1. β-Si3N4 in P6_3/m, S-on-N substitution, 2c (on the threefold axis) N site, charge -1, no free-carrier scattering, 1e20 defects/cm³, averaged over directions: r²SCAN + T-matrix and Boltzmann transport (remark: this method missed its lab check on dopants that give free carriers; the defect's scattering is probably a little low; this method makes the pure crystal's conductivity far too high) added thermal resistivity at 300 K 4.8 m K/kW